W substitutionals on Ti sites at the (131) TB in C54 TiSi$_2$, solute density 1.37 per nm², axis labels chosen so that a < b < c / r2SCAN (remark: the solute's site lies off the boundary plane) / minimum W–Si separation: 2.55 Å / minimum W–Ti separation: 3.15 Å / tungsten solute charge by Bader partitioning: 0.16 e / grain boundary expansion relative to the clean boundary, measured along the boundary normal: -0.02 Å